Zn3Mo2N4 (zinc molybdenum nitride) (space group R-3m)
functional: r²SCAN
average volume per atom: 10 Å³ per atom

BaCu2S2 (barium copper sulfide) (space group P21/c)
functional: r²SCAN
ρ: 4.89 g/cm^3
E_coh: 4.21 eV atom⁻¹

ScNbSe4 (scandium niobium selenide) (space group P2/c)
functional: r2SCAN+rVV10
E_f: -1.2 eV atom⁻¹

CsBeVS3 (space group R3m)
functional: r²SCAN
E_f: -1.2 eV atom⁻¹

Co2BeSi (cobalt beryllium silicide) (space group Fm-3m)
functional: r²SCAN
G: 137 GPa
Young's modulus: 346 GPa

ErLa3O17Sm2Th5 (space group R3m)
functional: r2SCAN0
E_f: -3.8 eV atom⁻¹

Ta-V-In-Sn compound Ta2V4InSn (space group P4/mmm)
functional: r²SCAN
E_f: -0.1 eV atom⁻¹

LiO2 (lithium oxide) (space group Pbca), (010) facet
functional: r²SCAN
γ_surf: 0.2 J m-2

La3RuAs5 (lanthanum ruthenium arsenide) (space group Cmce), spin-paired calculation
functional: r2SCAN+rVV10
E_f: -1.3 eV atom⁻¹

Zr2SnO6 (space group Pbcn)
functional: r2SCAN+rVV10
magnetic moment per atom: 0.0 μB per atom

Ni2MnTiO6 (space group R3), (01-12) surface
functional: r2SCAN+U
γ_surf: 1.4 J m-2

ClF3Tc (space group Cmm2)
functional: r2SCAN+rVV10
ρ: 4.01 g/cm^3
E_hull (compound itself excluded from the hull): 23 meV/atom
E_coh: 4.15 eV atom⁻¹

ordered Hf0.5Ti0.5 (space group Pm-3m)
functional: PBEsol
maximum on-site magnetic moment: 0.82 μ_B
Js: 0.00 T
magnitude of the spin polarisation of the Fermi-level density of states: 0.00 %
lowest energy among non-FM spin configurations, referenced to FM: -9 meV per magnetic atom

Ni-Pd-Cu compound Ni3Pd4Cu (space group R-3m)
functional: r²SCAN
ρ: 10.50 g/cm^3
E_coh: 4.25 eV atom⁻¹
total density of states (TDOS) at EF: 0.633 per eV per atom

Cs2S4SiZn (space group C2)
functional: r²SCAN
ρ: 3.29 g/cm^3
E_hull (compound itself excluded from the hull): -7 meV/atom
E_coh: 3.67 eV atom⁻¹

C26H22O2N6S16 (001) (space group P-1)
functional: r2SCAN+rVV10
γ_surf: 0.2 J m-2

Mn7ScS8 (manganese scandium sulfide) (space group Fm-3m)
functional: r²SCAN
remark: the magnetic order is undecided
maximum on-site magnetic moment: 4.31 μ_B
Js: 0.00 T
magnitude of the spin polarisation of the Fermi-level density of states: 0.00 %
lowest energy among non-FM spin configurations, referenced to FM: -26 meV per magnetic atom

LiOH·H2O (space group C2/m)
functional: diffusion Monte Carlo on cohesion (with LDA's fixed nodes)
DMC atomization energy per atom: 3.74 eV atom⁻¹

alpha-Zn3(PO4)2 (space group C2/c)
functional: r²SCAN
bulk elastic modulus: 38 GPa

HfTi2O5 (hafnium titanium oxide) (space group Cc)
functional: r2SCAN+U
E_f: -3.4 eV atom⁻¹

AsBi2Se3 (space group P-3m1)
functional: r2SCAN+D4
magnetic moment per atom: 0.0 μB per atom

CoSi (cobalt silicide) (space group P21/c)
functional: r²SCAN
ρ: 6.85 g/cm^3
E_hull (compound itself excluded from the hull): 29 meV/atom
E_coh: 5.15 eV atom⁻¹
total density of states (TDOS) at EF: 0.10 per eV per atom
lab value: CoSi (cubic, P213): density 6.65 g/cm³

K2TlBi2F10 (potassium thallium bismuth fluoride) (space group Pmmm)
functional: r²SCAN
magnetic moment per atom: 0.0 μB per atom

CrNiSi2 (chromium nickel silicide) (space group Pnma)
functional: r²SCAN
average volume per atom: 13 Å³ per atom